r²SCAN+rVV10 predicts that HgIn2Cl2 [P2_1/m] has a computed band-gap energy of 0.00 eV.
r²SCAN+U gives CdCoP4O12 [C2/c] a Cd 4d electron count per atom (filled states) of 10, a centroid of the occupied Cd 4d PDOS (E_VBM = 0) of -6.36 eV, a Co 3d electron count per atom (filled states) of 7.2, a centroid of the occupied Co 3d PDOS (E_VBM = 0) of -2.14 eV, a P 3p electron count per atom (filled states) of 1.1 and a centroid of the occupied P 3p PDOS (E_VBM = 0) of -6.45 eV.
DFT (r2SCAN) gives BaRhIn [P2_13] an average volume per atom of 30.0 Å^3/atom.
r²SCAN+U+rVV10 gives cobalt bloom (Co3(AsO4)2·8H2O) an average volume per atom of 8.2 Å^3/atom.